Simulation summary

Within SevenNet-l3i5 (machine-learned potential), Cd3Zn5S8 (#156) (uniaxial [1-100] strain of +2%) is found to have an atomic volume of 22.5 Å³ per atom.
Ta2MoGa (Fm-3m) (on the lattice of Ta2MoHg) was studied in DFT-LDA, where its calculated Eg equals 0.00 eV.
ZrCd2 (I4/mmm) was studied in DFT (PBEsol), where its DOS within ~0.2 eV of EF equals 0.608 states/eV per atom and its Fermi-surface average of vF equals 5.634 10⁵ m/s.
Within DFT (PBEsol), Hf3Si3N8 (#146) is found to have a calculated smallest valence-to-conduction band gap at the same k-point of 2.707 eV.
Within DFT-LDA, GaAlN2 (#156) (P3m1 configuration, 50% heteroatomic pairs) (remark: doubtful: it includes the strain energy of another functional's geometry) is found to have a configurational energy relative to the ordered P3m1 structure containing 25% unlike pairs of 1.040 meV atom⁻¹.
Within MACE-MPA-0 (machine-learned potential), ZrTi7Si8 (Pmmm) (+2% uniaxial strain along [100], other dimensions held) is found to have an energy relative to the unstrained structure of 1.657 meV atom⁻¹ and a uniaxial stress (tension positive) of 1.759 GPa.
Cs2AuAsI6 (#123) (P4/mmm configuration, 33% heteroatomic pairs) was studied in DFT (PBEsol), where its mass per unit volume equals 5.699 g cm⁻³ and its mean nearest-neighbour distance equals 3.081 Å.
Ta2Hf3Si (#194) was studied in DFT (PBEsol), where its DOS within ~0.4 eV of EF equals 0.815 states/eV per atom.
ScIn2AlO6 (#187) was studied in DFT (PBEsol) (remark: doubtful: it includes the strain energy of another functional's geometry), where its formation energy equals -2.42 eV per atom.
Within DFT (PBEsol), Al7N2P3As2 (#8) (pressure: 3 GPa) is found to have an a-axis length of 12.05 Å, a cell length b of 3.657 Å, a c lattice constant of 10.79 Å, a mass per unit volume of 3.216 g cm⁻³, a mean nearest-neighbour distance of 2.155 Å and a shortest bond length from Al to its first coordination sphere of 1.898 Å.
A 2D form of ZrSSe was studied in DFT (PBEsol), where its a-axis length equals 3.681 Å, its mean nearest-neighbour distance equals 2.587 Å, its thickness d from the bottommost to the topmost atom equals 3.025 Å, its shortest bond length from Se to its first coordination sphere equals 2.681 Å and its distance from Se to its farthest first-shell neighbor equals 2.681 Å.
Ti2CSn MAX phase was studied in DFT (PBE), where its DOS within ~0.2 eV of EF equals 0.475 states/eV per atom.